Q: What does r²SCAN give for In2Ni6AuAg (space group Cm, no. 8)?
A: The calculated band gap is 0.00 eV.

Task: estimate the HSE06 result for the (001) surface of Co7Nb2 (space group C2/m, no. 12) (11.7 Å film).
Answer: max. atomic spin moment ms 1.949 μ_B

Task: estimate the SCAN+rVV10 result for Cd5S2Se2Te (space group Cm, no. 8) (remark: doubtful: it includes the strain energy of another functional's geometry).
Answer: E_form -0.65 eV/atom

Q: What does HSE06 give for FeCrTl2F6 (space group I4/mmm, no. 139)?
A: The calculated largest gap near EF is 2.597 eV, the calculated gap between the highest occupied and lowest unoccupied levels is 2.597 eV and the max. atomic spin moment ms is 3.738 μ_B.

Q: What does BEEF-vdW give for SnPbZnMgTe4 (space group P2/m, no. 10)?
A: The atomic volume is 30.6 Å3/atom.

Task: estimate the PBEsol result for the (100) surface of B2NP (space group P-4m2) (13.0 Å film).
Answer: VBM depth below vacuum 4.89 eV

Task: estimate the LDA result for a neutral Ba vacancy (site 1 of 2) in NaBa3Ta2O9 (space group P-3m1) (30-atom cell) (remark: doubtful: a reported test of magnetic order or of stability may not show what is said of it).
Answer: DOS within ~0.4 eV of EF 0.560 states/eV per atom

Q: What does HSE06 give for a neutral Hf-on-Ir antisite in ScHfIrPd (space group F-43m) (32-atom cell, from the pure elements) (remark: doubtful: it includes the strain energy of another functional's geometry)?
A: The formation energy is 4.57 eV.

Task: estimate the PBEsol result for RhIrMnHf (space group F-43m, no. 216).
Answer: net spin moment 1.19 μB/atom

Q: What does HSE06+D3 give for an isolated sheet of SnGeS2Se2 (space group Cm, no. 8) (2 layers)?
A: The calculated minimum direct energy gap is 1.055 eV and the orientationally averaged effective hole mass (harmonic average) is 0.503 m_e.

Task: estimate the HSE06 result for Al8Cu2Ag3Ni (space group Pm, no. 6).
Answer: DOS within ~0.4 eV of EF 0.271 states/eV per atom and Ag2CuAl4–Ni2CuAl4 mixing energy (R3m endmembers as reference) 13.89 meV per atom

Task: estimate the r²SCAN+D3(BJ) result for a neutral vacancy on the Ta sublattice (site 3 of 4) in RuTa15 (space group Pm-3m, no. 221) (32-atom cell).
Answer: DOS within ~0.4 eV of EF 1.057 states/eV per atom